First-principles data

formula & space group & system & functional & remark & result \\
\hline
tmm adsorbed on Ru(0001) precovered with 9.8 O per nm² & - & 1.02 nm² cell, tmm: trimethylenemethane & RPBE//rev-vdW-DF2 & the same calculation in rev-vdW-DF2 missed its lab check on clean surfaces & ΔE$_{form}$ (ref. CH$_{4}$(g) and H$_{2}$(g)) 4.56 eV; shift in adsorption energy vs. the clean surface (positive if weaker) 0.79 eV \\
amorphous-phase Ru$_{80}$Al$_{20}$ & - & melted and then quenched & GGA-PBEsol & one sample is partly crystalline; a learned potential made the glass & typical nearest-neighbour Al–Al separation 2.73 Å; representative nearest-Ru distance for Al atoms 2.49 Å; typical nearest-neighbour Ru–Ru separation 2.50 Å \\
a-InGaZnO (In:Ga:Zn = 4:1:1) & - & O atom (bonded to 4 In; 3.36 Å from the defect) at an O vacancy holding one H (charge -1; as H on metal; the missing O was bonded to 3 In and 1 Zn; nearest metals Ga at 1.7 Å, In at 1.7 Å, In at 2.5 Å, In at 2.9 Å and Zn at 3.2 Å) & HSE06 on r2SCAN geometries & such values missed their lab check; a learned potential made the glass; metals trap two of the electrons, and in HSE06 such forms are almost never as stable as charge +1 & nuclear quadrupole coupling constant C_Q of ¹⁷O -2.26 MHz \\
methylated a-SiO$_{2}$ representing SiOCH, with surface densities of 2.8 nm⁻² for Si-CH$_{3}$ and 1.4 nm⁻² for OH & - & reaction [CHO2]* + Ru(EtCp)2 → EtCp* + [CHO2]Ru(EtCp) (Ru(EtCp)2 = bis(ethylcyclopentadienyl)ruthenium) at a full inhibitor layer of HCOOH (bound by HCOOH + OH* → CHO2* + H2O; 1.4 per nm²), 1.45 nm² supercell, gas pressure 10 Pa & transition-state theory on HSE06-D3(BJ)//r2SCAN+rVV10 & not checked against measurements; one patch of a glass that a learned potential made; the slab may have a lower form; with estimated vibrations & E$_{a}$,des of the gaseous product at 250 °C (Arrhenius) 0.81 eV; log10 of the rate coefficient for desorption of the gaseous product in s⁻¹ at 250 °C 9.1 \\
clean In$_{2}$O$_{3}$(111) surface of the bixbyite phase & - & reaction In* + 3 HCl(g) + PMe3(g) → In vacancy holding 3 H + InCl3(PMe3)(g) at a top In atom (originally bonded to 5 O), surface unit cell of 1.78 nm² & ωB97M-V//r2SCAN+rVV10 & not checked against measurements; the last uptake includes an O atom's return to its site & overall reaction energy per removed atom -2.83 eV \\
the reaction chain-C6* → CCCCC* + C* on Ir(211) & - & chain-C6: a chain of bare carbon atoms & RPBE//rev-vdW-DF2 & a much lower path may exist & forward barrier E$_{a}$,fwd, referenced to the adsorbed reactant 0.86 eV \\
amorphous In-Ga-Zn oxide (In:Ga:Zn = 1:1:4) & - & O atom (bonded to 3 In and 1 Zn; 2.88 Å from the defect) at interstitial H (charge -1; as H on metal; nearest metals In at 1.8 Å, In at 2.0 Å, Zn at 3.0 Å, Zn at 3.0 Å and Zn at 3.2 Å) & r²SCAN & such values missed their lab check; a learned potential made the glass; usually not the lowest form at this charge; includes a lasting rearrangement of the glass & nuclear quadrupole coupling constant C_Q of ¹⁷O 2.33 MHz; asymmetry parameter of the nuclear quadrupole interaction 0.31 \\
IGZO (InGaZnO$_{4}$) & P2/m, No. 10 & complex of aluminum incorporated on the gallium sublattice and a gallium monovacancy, Ga and Zn ordered in rows, charge -2, spin 1/2, about Cs symmetry, nucleus: In with 6 O at 2.15 to 2.23 Å, 4.4 Å from the atom with the most spin, mean of 2 alike & DD-PBE0 on HSE06 geometries & the isotropic part lacks core polarization & indium-115 isotropic HFC constant -10.8 MHz; ¹¹⁵In anisotropic HF coupling A$_{aniso}$ (A∥ = A$_{iso}$ + 2A_aniso) 0.52 MHz \\